We ran TASK on an oxygen vacancy near the a-Al2O3/β-Ga2O3(-201) interface (β-Ga2O3 side of interface 1, 1.1 Å deep, site bound to 3 Ga atoms) (remark: one site in one model; a metastable level in HSE06; not converged with the cell's size; the same calculation in HSE06 missed its lab check) and found that its (+2/+1) charge-state transition level above the valence-band edge of β-Ga2O3 is 1.89 eV.